DFT results

Task: estimate the r2SCAN-D4/SMD//B3LYP-D4 result for the aqueous reaction H2O + GaCl2(NH2)(H2O) → NH3 + GaCl2(OH)(H2O) (undissociated molecules at 1 mol/L in pure water, no explicit solvent) (remark: checked against only a few measurements).
Answer: Gibbs free energy of reaction at 25 °C 50.2 kJ mol⁻¹

Q: What does DFT-r2SCAN give for the S-for-Al substitution at the coincidence-type interphase boundary between (110)-oriented NiAl and (0001)-oriented Ru (one solute atom per 0.93 nm², matched at 8:15 surface cells, rotated by 30°, Ru strained by -0.2% and -2.2%) (remark: this method missed its lab check; an idealized interface, with no sites tried inside the Ru; the conductor would break within itself first)?
A: The change in ideal work of separation per segregant atom, Rice-Wang thermodynamic model, segregant on the NiAl fracture surface (negative if embrittling) is -1.13 eV and the solute effect on work of separation, ΔW_sep per unit area, solute on the NiAl cleavage surface is -0.20 J/m^2.

Q: What does LC-ωPBE-D3(BJ)/SMD//B3LYP-D4 give for the aqueous cleavage of the Si-Si bond of SiH-Si under the dimer of a nine-atom cage cut from Si(100) and capped with H (a cluster model of silicon) by HF (3 further explicit waters, etchant at 1 mol/L, an alternative to the lowest path found, direct path with no adduct) (remark: this method missed its lab check)?
A: The Gibbs free energy barrier at 25 °C (largest rise from the reactants or any preceding minimum) is 136.7 kJ mol⁻¹.

Q: What does DFT-r2SCAN give for a tin-on-magnesium substitution (Sn_Mg) in B1 magnesium oxide (charge +2)?
A: The average Bader charge of 6 O atoms 2.1 Å from the defect center is -1.55 e and the average Bader charge of 9 Mg atoms 3.1 Å from the defect center is 1.67 e.

Q: What does transition-state theory on rev-vdW-DF2//r2SCAN+rVV10 give for HfCl4 adsorbed on bare NiSi(010), in the setting Pnma, whose b is the shortest axis (1.13 nm² cell) (remark: not checked against measurements; includes a rearrangement of the surface; the slab has a lower form)?
A: The Arrhenius activation energy for molecular desorption (250 °C) is 1.57 eV, the log10 of the rate constant for non-dissociative desorption in s⁻¹ at 150 °C is -0.7, the log10 of the rate constant for non-dissociative desorption in s⁻¹ at 250 °C is 2.9, the log10 of the rate constant for non-dissociative desorption in s⁻¹ at 350 °C is 5.4 and the log10 of the rate constant for non-dissociative desorption in s⁻¹ at 450 °C is 7.1.

Q: What does HISS give for a vacancy of O in Si2N2O (space group Cmc21) (net spin 1 μB at charge +1 and 0 μB at charge 0) (remark: one charge is never the lowest (negative U); such values missed their lab check)?
A: The E(q = +1, R_eq of q = 0) − E(q = +1, R_eq of q = +1) is 1.59 eV, the S (q = +1, from the q = 0 geometry) is 42, the ħΩ (charge +1, +1/0 configuration coordinate) is 34 meV, the E(q = 0, R_eq of q = +1) − E(q = 0, R_eq of q = 0) is 2.01 eV, the S (q = 0, from the q = +1 geometry) is 39 and the ħΩ (charge 0, +1/0 configuration coordinate) is 47 meV.

Task: estimate the RPBE result for a manganese-on-copper substitution (Mn_Cu) in θ-copper dialuminide (space group I4/mcm) (remark: not checked against measurements).
Answer: lowest eigenvalue of the elastic dipole tensor (positive for lattice expansion) -1.0 eV, intermediate eigenvalue of the elastic dipole tensor (positive for lattice expansion) 0.8 eV and largest eigenvalue of the defect force-dipole tensor (positive when the defect expands the lattice) 0.8 eV

Task: estimate the HSE06-D3(BJ)//r2SCAN+rVV10 result for the reaction Hf-N-H* + TaCl5 → Hf-N-TaCl4* + HCl (next cycle's ligand exchange; following N-H* + HfCl4 → N-HfCl3* + HCl and then N-HfCl3* + NH3 → N-HfCl2(NH2)* + HCl and then N-HfCl2(NH2)* + NH3 → N-HfCl(NH2)2* + HCl and then N-HfCl(NH2)2* + NH3 → N-Hf(NH2)3* + HCl; the grafted Hf is bonded to one N and two NH2 of the surface) on β-Si3N4(0001) with 6.0 NH2 and 6.0 NH per nm² (1.50 nm² cell) (remark: not checked against measurements; other bonds change too).
Answer: adsorption energy of the reactant before it reacts (negative values mean binding) -2.82 eV

Q: What does PBEsol ΔSCF on r2SCAN+rVV10 geometries give for a Si atom (bonded to N and 3 C) of intact adsorbed SiMe3(NEt2) on bare Ru(0001) (coverage 0.99 per nm²) (remark: not checked against measurements; the hole is probably overscreened in this small cell)?
A: The core-level Si 2p3/2 binding-energy shift (relative to Si bonded to N and 3 C in gaseous SiMe3(NEt2), after adding the adsorbate-free surface's work function) is 0.39 eV.

Q: What does ωB97X-D3(BJ) give for the gas-phase reaction between MoO2F2 and SiF2 yielding the insertion product MoO2(SiF3)F?
A: The reacting Mo-F bond length in reactant 1 is 1.84 angstrom, the Mayer bond order (MBO) of the reactive Mo–F bond in the first reactant is 0.82 and the Hirshfeld charge of Mo in the first reactant is 1.10 e.

Task: estimate the transition-state theory on rev-vdW-DF2//r2SCAN+rVV10 result for the reaction Mo(CO)6 → Mo(CO)5* + CO (neutral ligand's displacement) on hydroxylated m-HfO2(-111) with 2.3 terminal and 2.3 bridging OH groups per nm² (1.31 nm² cell) (remark: not checked against measurements; a more strongly bound state lies off this path; the barrier may be largely the molecule's release from another site).
Answer: log10 of the surface reaction rate constant in s⁻¹, starting from the adsorbed state, at 100 °C -2.7, log10 of the surface reaction rate constant in s⁻¹, starting from the adsorbed state, at 200 °C 0.6, log10 of the surface reaction rate constant in s⁻¹, starting from the adsorbed state, at 300 °C 2.7 and log10 of the surface reaction rate constant in s⁻¹, starting from the adsorbed state, at 400 °C 4.2

Q: What does LAK on r2SCAN geometries give for a Zn atom (bonded to 4 O at 1.93 to 1.98 Å) (the higher in coupling of 2 such) in amorphous InZnO_x (In/Zn = 1/3) (defect-free, quenched sample 2) (remark: such values missed their lab check; a learned potential made the glass)?
A: The ⁶⁷Zn NQCC (C_Q) is 8.2 MHz.

Task: estimate the r2SCAN + one-dimensional multiphonon theory with HSE06 coupling result for a gallium-site vacancy (V_Ga) in alpha-gallium nitride (net spin 2 μB at charge -1 and 1 μB at charge -2) (remark: from an extrapolated curve; other routes probably dominate; such values missed their lab check badly, and real capture can be far faster).
Answer: direct non-radiative multiphonon capture cross-section for holes at 300 K, defect initially in charge state -2 7.3e-20 cm²

Q: What does CCSD(T)//ωB97X-D3(BJ) give for gaseous W(PF3) (name: (trifluorophosphine)tungsten) (remark: not checked against measurements; a ground state's spin is unsure; spin-contaminated)?
A: The VEA is 1.36 eV.

Task: estimate the r2SCAN+rVV10 result for the band of the antisymmetric Si-O stretch of O bonded to two Si (one mode per cell) at the reacting site after the step O-H* + Si(nPr)Cl3 → O-Si(nPr)Cl2* + HCl on amorphous SiO2 slab bearing 4.1 OH per square nanometer of surface (1.5 nm² cell) (remark: not checked against measurements; one small patch, and a learned potential made the glass; the product may have lower forms).
Answer: infrared band strength per cell for out-of-plane polarisation 200 km/mol

Task: estimate the DFT (LDA) result for tetragonal (P42/nmc) HfO2 with Ba on 3.12% of the cation sites and compensating vacancies on 1.56% of the O sites (clamped to the polar phase's (111) plane at +3% biaxial strain, in its own lowest orientation, one quasi-random Hf31BaO63 cell) (remark: not checked against measurements; the tetragonal cell is distorted, and is tetragonal only on average).
Answer: mean optical dielectric constant 5.07